Computed values

1. Sc6ReO12 (space group R-3), (10-11) surface, 11.7 Å film: HSE06 hybrid DFT ionization potential 5.87 eV
2. Mn2PbCl6 (space group P-31m), (11-20)-oriented surface, 9.7 Å film: r2SCAN meta-GGA ionization potential 6.43 eV
3. SrO2 (space group Cmcm), (100) surface, 12.9 Å film: DFT-LDA ionization potential 4.29 eV
4. Pb3CdSSeTe2 (space group Fmmm): r2SCAN meta-GGA mean electron mass 0.19 electron masses
5. TaYGe (space group P4/nmm), Ga(Ge) center, 1 in 8: HSE06 hybrid DFT density of states within about 0.4 eV of the Fermi level 0.606 states/eV per atom
6. La3CoGa3Sn2 (space group P-62m), (10-10) surface, 19.2 Å film: DFT (PBEsol) work function 3.21 eV
7. In7GaSe8, neutral Ga-on-Se antisite (site 3 of 4) in a sheet, 32-atom cell, from the pure elements: HSE06 hybrid DFT (remark: doubtful: it includes the strain energy of another functional's geometry) defect formation energy 3.42 eV
8. TiKS2 (space group R3m), neutral V(Ti) center, 28-atom cell, from the pure elements: SevenNet-0 (machine-learned potential) defect formation energy 2.35 eV
9. Bi2SbTe (space group R-3m): DFT (PBEsol) energy of formation -0.04 eV per atom
10. ordered ZnTe0.375Se0.625 (space group Cm): rVV10 bulk modulus 28 GPa
11. Sc3Ru3Ge2Si (space group P-62m), neutral Sc-on-Ru antisite, 27-atom cell, from the pure elements: DFT (PBEsol) defect formation energy 1.29 eV
12. NaLiRu2O4 (space group Fdd2): MACE-MPA-0 (machine-learned potential) energy of mixing from LiRuO2 and NaRuO2 in the Pnnm structure 16.17 meV/atom
13. Ag2PtY (space group I4/mmm): DFT (PBEsol) energy of formation -0.58 eV per atom
14. ordered Sn0.1Si0.9 (space group I-4), neutral Sn(i) center, 30-atom cell, Sn-rich: r2SCAN meta-GGA defect formation energy 4.84 eV
15. CoYF5 (space group C2/c): r2SCAN meta-GGA lattice constant a 8.956 Å, lattice constant b 6.666 Å, lattice constant c 7.493 Å
16. AlCu3 (space group P6_3/mmc), (0001)-oriented surface, 8.4 Å film: MGGAC work function 4.87 eV